YGaO2Te (space group P4mm)
functional: r2SCAN
volume per atom: 18.1 Å³ per atom

Ti2PtAu (space group P4/mmm), in the unit cell of Ti2PtPd
functional: PBEsol
theoretical VBM–CBM gap: 0.00 eV